Ag2B in P63/mmc, hexagonal; SCAN; density of states within about 0.2 eV of the Fermi level: 0.342 states/eV per atom